Computed values

* Li in Fm-3m: r²SCAN + Boltzmann transport electron mean free path λ at 295 K, from the ρλ product and the phonon-limited resistivity 11.0 nm, current-weighted electron mean free path at 295 K 11.9 nm
* tetragonal YRh2Si2 in I4/mmm, tetragonal: r²SCAN + SOC + Boltzmann transport (remark: the same calculation in r2SCAN missed its lab check) electron mean free path λ along a at 295 K, from the ρλ product and the phonon-limited resistivity 7.40 nm, c-axis electron mean free path at 295 K, ρλ/ρ_ph 9.34 nm, λ_e along a (current-weighted, T = 295 K) 9.27 nm, λ_e along c (current-weighted, T = 295 K) 10.1 nm
* ReBe2 in P63/mmc: PBEsol + Boltzmann transport (remark: the same calculation in r2SCAN missed its lab check) electron mean free path λ along a at 295 K, from the ρλ product and the phonon-limited resistivity 6.60 nm, c-axis electron mean free path at 295 K, ρλ/ρ_ph 6.49 nm, λ_e along a (current-weighted, T = 295 K) 7.03 nm, λ_e along c (current-weighted, T = 295 K) 7.11 nm
* tetragonal ZrNi2Si2 in I4/mmm, tetragonal: RPBE + Boltzmann transport (remark: the same calculation in r2SCAN missed its lab check) electron mean free path λ along a at 295 K, from the ρλ product and the phonon-limited resistivity 7.00 nm, c-axis electron mean free path at 295 K, ρλ/ρ_ph 7.94 nm, λ_e along a (current-weighted, T = 295 K) 7.92 nm, λ_e along c (current-weighted, T = 295 K) 8.71 nm
* C40 tantalum disilicide in P6_222, hexagonal: RPBE + Boltzmann transport (remark: the same calculation in r2SCAN missed its lab check) electron mean free path λ along a at 295 K, from the ρλ product and the phonon-limited resistivity 4.62 nm, c-axis electron mean free path at 295 K, ρλ/ρ_ph 8.47 nm, λ_e along a (current-weighted, T = 295 K) 5.49 nm, λ_e along c (current-weighted, T = 295 K) 11.6 nm
* D022 vanadium trialuminide in I4/mmm, tetragonal, D022 structure: PBEsol + Boltzmann transport (remark: the same calculation in r2SCAN missed its lab check) electron mean free path λ along a at 295 K, from the ρλ product and the phonon-limited resistivity 22.6 nm, c-axis electron mean free path at 295 K, ρλ/ρ_ph 20.6 nm, λ_e along a (current-weighted, T = 295 K) 30.3 nm, λ_e along c (current-weighted, T = 295 K) 31.3 nm
* Nb2B3 in Cmcm: PBEsol + Boltzmann transport (remark: the same calculation in r2SCAN missed its lab check) electron mean free path λ along a at 295 K, from the ρλ product and the phonon-limited resistivity 10.0 nm, electron mean free path in the b direction at 295 K, as the ρλ product over the electron-phonon resistivity 9.61 nm, c-axis electron mean free path at 295 K, ρλ/ρ_ph 10.6 nm, λ_e along a (current-weighted, T = 295 K) 11.1 nm, current-weighted electron MFP along b at 295 K 10.5 nm, λ_e along c (current-weighted, T = 295 K) 11.6 nm
* cubic Li2MgIn in Fm-3m, cubic: r²SCAN + Boltzmann transport (remark: this method missed its lab check) electron mean free path λ at 295 K, from the ρλ product and the phonon-limited resistivity 13.3 nm, current-weighted electron mean free path at 295 K 14.1 nm
* NiB in Cmcm: PBEsol + Boltzmann transport (remark: the same calculation in r2SCAN missed its lab check) electron mean free path λ along a at 295 K, from the ρλ product and the phonon-limited resistivity 11.9 nm, electron mean free path in the b direction at 295 K, as the ρλ product over the electron-phonon resistivity 11.2 nm, c-axis electron mean free path at 295 K, ρλ/ρ_ph 10.3 nm, λ_e along a (current-weighted, T = 295 K) 12.9 nm, current-weighted electron MFP along b at 295 K 11.8 nm, λ_e along c (current-weighted, T = 295 K) 11.5 nm
* MoPt in Pmma: r²SCAN + Boltzmann transport (remark: this method missed its lab check) electron mean free path λ along a at 295 K, from the ρλ product and the phonon-limited resistivity 5.48 nm, electron mean free path in the b direction at 295 K, as the ρλ product over the electron-phonon resistivity 5.38 nm, c-axis electron mean free path at 295 K, ρλ/ρ_ph 5.82 nm, λ_e along a (current-weighted, T = 295 K) 6.16 nm, current-weighted electron MFP along b at 295 K 6.81 nm, λ_e along c (current-weighted, T = 295 K) 7.16 nm
* cubic elemental lead in Fm-3m, cubic: PBEsol + Boltzmann transport (remark: the lattice has imaginary phonons at 295 K in one or more functionals) electron mean free path λ at 295 K, from the ρλ product and the phonon-limited resistivity 7.22 nm, current-weighted electron mean free path at 295 K 8.00 nm
* B2 ScPd: r²SCAN + SOC + Boltzmann transport (remark: the same calculation in r2SCAN missed its lab check) electron mean free path λ at 295 K, from the ρλ product and the phonon-limited resistivity 7.51 nm, current-weighted electron mean free path at 295 K 7.87 nm
* tetragonal Ta2Be in I4/mcm, tetragonal: PBEsol + Boltzmann transport (remark: the same calculation in r2SCAN missed its lab check; the mean free path is too short for Boltzmann transport to be reliable) electron mean free path λ along a at 295 K, from the ρλ product and the phonon-limited resistivity 3.14 nm, c-axis electron mean free path at 295 K, ρλ/ρ_ph 2.97 nm, λ_e along a (current-weighted, T = 295 K) 3.74 nm, λ_e along c (current-weighted, T = 295 K) 3.40 nm
* osbornite (titanium(III) nitride): PBEsol + Boltzmann transport (remark: the same calculation in r2SCAN missed its lab check; the mean free path is too short for Boltzmann transport to be reliable) electron mean free path λ at 295 K, from the ρλ product and the phonon-limited resistivity 4.33 nm, current-weighted electron mean free path at 295 K 4.50 nm
* FeSi-type PtAl: r²SCAN + Boltzmann transport (remark: this method missed its lab check) electron mean free path λ at 295 K, from the ρλ product and the phonon-limited resistivity 16.5 nm, current-weighted electron mean free path at 295 K 19.2 nm
* D019 MoRh3 in P6_3/mmc, hexagonal: r²SCAN + Boltzmann transport (remark: this method missed its lab check) electron mean free path λ along a at 295 K, from the ρλ product and the phonon-limited resistivity 4.95 nm, c-axis electron mean free path at 295 K, ρλ/ρ_ph 3.98 nm, λ_e along a (current-weighted, T = 295 K) 6.69 nm, λ_e along c (current-weighted, T = 295 K) 5.52 nm
* orthorhombic TaPd2 in Immm, orthorhombic: r²SCAN + Boltzmann transport (remark: this method missed its lab check; the phonons aren't converged) electron mean free path λ along a at 295 K, from the ρλ product and the phonon-limited resistivity 5.42 nm, electron mean free path in the b direction at 295 K, as the ρλ product over the electron-phonon resistivity 6.76 nm, c-axis electron mean free path at 295 K, ρλ/ρ_ph 6.33 nm, λ_e along a (current-weighted, T = 295 K) 8.07 nm, current-weighted electron MFP along b at 295 K 7.91 nm, λ_e along c (current-weighted, T = 295 K) 8.39 nm
* Al2Ti in Cmmm, with the a axis shorter than b: r²SCAN + Boltzmann transport (remark: this method missed its lab check) electron mean free path λ along a at 295 K, from the ρλ product and the phonon-limited resistivity 12.2 nm, electron mean free path in the b direction at 295 K, as the ρλ product over the electron-phonon resistivity 11.8 nm, c-axis electron mean free path at 295 K, ρλ/ρ_ph 11.2 nm, λ_e along a (current-weighted, T = 295 K) 13.1 nm, current-weighted electron MFP along b at 295 K 12.7 nm, λ_e along c (current-weighted, T = 295 K) 12.1 nm
* beta1-Cu3Al in Fm-3m, cubic: r²SCAN + Boltzmann transport (remark: this method missed its lab check; the phonons aren't converged; the lattice has imaginary phonons at 295 K in one or more functionals) electron mean free path λ at 295 K, from the ρλ product and the phonon-limited resistivity 16.7 nm, current-weighted electron mean free path at 295 K 17.4 nm
* hexagonal niobium(II) sulfide in P-6m2, hexagonal: RPBE + Boltzmann transport (remark: the same calculation in r2SCAN missed its lab check) electron mean free path λ along a at 295 K, from the ρλ product and the phonon-limited resistivity 3.83 nm, c-axis electron mean free path at 295 K, ρλ/ρ_ph 4.44 nm, λ_e along a (current-weighted, T = 295 K) 4.06 nm, λ_e along c (current-weighted, T = 295 K) 4.67 nm
* β-tungsten monoboride in Cmcm, orthorhombic: PBEsol + Boltzmann transport (remark: the same calculation in r2SCAN missed its lab check) electron mean free path λ along a at 295 K, from the ρλ product and the phonon-limited resistivity 5.26 nm, electron mean free path in the b direction at 295 K, as the ρλ product over the electron-phonon resistivity 6.07 nm, c-axis electron mean free path at 295 K, ρλ/ρ_ph 4.94 nm, λ_e along a (current-weighted, T = 295 K) 5.72 nm, current-weighted electron MFP along b at 295 K 6.74 nm, λ_e along c (current-weighted, T = 295 K) 5.86 nm
* tetragonal YRu2Si2 in I4/mmm, tetragonal: RPBE + Boltzmann transport (remark: the same calculation in r2SCAN missed its lab check) electron mean free path λ along a at 295 K, from the ρλ product and the phonon-limited resistivity 8.18 nm, c-axis electron mean free path at 295 K, ρλ/ρ_ph 8.44 nm, λ_e along a (current-weighted, T = 295 K) 8.66 nm, λ_e along c (current-weighted, T = 295 K) 8.91 nm
* tetragonal dizirconium silicide in I4/mcm, tetragonal: r²SCAN + Boltzmann transport (remark: this method missed its lab check) electron mean free path λ along a at 295 K, from the ρλ product and the phonon-limited resistivity 9.25 nm, c-axis electron mean free path at 295 K, ρλ/ρ_ph 9.83 nm, λ_e along a (current-weighted, T = 295 K) 9.87 nm, λ_e along c (current-weighted, T = 295 K) 10.9 nm
* OsSi in Pm-3m: r²SCAN + SOC + Boltzmann transport (remark: the same calculation in r2SCAN missed its lab check) electron mean free path λ at 295 K, from the ρλ product and the phonon-limited resistivity 33.1 nm, current-weighted electron mean free path at 295 K 39.0 nm
* tetragonal YIr2Si2 in I4/mmm, tetragonal: RPBE + Boltzmann transport (remark: the same calculation in r2SCAN missed its lab check) electron mean free path λ along a at 295 K, from the ρλ product and the phonon-limited resistivity 7.65 nm, c-axis electron mean free path at 295 K, ρλ/ρ_ph 9.86 nm, λ_e along a (current-weighted, T = 295 K) 9.32 nm, λ_e along c (current-weighted, T = 295 K) 10.8 nm
* AuGa2 in Fm-3m: PBEsol + Boltzmann transport (remark: the same calculation in r2SCAN missed its lab check) electron mean free path λ at 295 K, from the ρλ product and the phonon-limited resistivity 10.8 nm, current-weighted electron mean free path at 295 K 11.6 nm
* L21 Ni2ZnGe: RPBE + Boltzmann transport (remark: the same calculation in r2SCAN missed its lab check; the mean free path is too short for Boltzmann transport to be reliable) electron mean free path λ at 295 K, from the ρλ product and the phonon-limited resistivity 2.39 nm, current-weighted electron mean free path at 295 K 2.95 nm
* LuNi4B in P6/mmm: r²SCAN + SOC + Boltzmann transport (remark: the same calculation in r2SCAN missed its lab check) electron mean free path λ along a at 295 K, from the ρλ product and the phonon-limited resistivity 8.34 nm, c-axis electron mean free path at 295 K, ρλ/ρ_ph 8.73 nm, λ_e along a (current-weighted, T = 295 K) 9.88 nm, λ_e along c (current-weighted, T = 295 K) 9.51 nm
* tetragonal CaCo2Si2 in I4/mmm, tetragonal: RPBE + Boltzmann transport (remark: the same calculation in r2SCAN missed its lab check) electron mean free path λ along a at 295 K, from the ρλ product and the phonon-limited resistivity 11.9 nm, c-axis electron mean free path at 295 K, ρλ/ρ_ph 13.2 nm, λ_e along a (current-weighted, T = 295 K) 12.8 nm, λ_e along c (current-weighted, T = 295 K) 13.8 nm
* tetragonal TiPt8 in I4/mmm, tetragonal: r²SCAN + SOC + Boltzmann transport (remark: the same calculation in r2SCAN missed its lab check) electron mean free path λ along a at 295 K, from the ρλ product and the phonon-limited resistivity 4.76 nm, c-axis electron mean free path at 295 K, ρλ/ρ_ph 4.99 nm, λ_e along a (current-weighted, T = 295 K) 5.66 nm, λ_e along c (current-weighted, T = 295 K) 5.89 nm
* CsCl-type IrAl: r²SCAN + SOC + Boltzmann transport (remark: the same calculation in r2SCAN missed its lab check) electron mean free path λ at 295 K, from the ρλ product and the phonon-limited resistivity 58.2 nm, current-weighted electron mean free path at 295 K 97.7 nm
* B2 ruthenium monosilicide: RPBE + Boltzmann transport (remark: the same calculation in r2SCAN missed its lab check) electron mean free path λ at 295 K, from the ρλ product and the phonon-limited resistivity 35.4 nm, current-weighted electron mean free path at 295 K 39.3 nm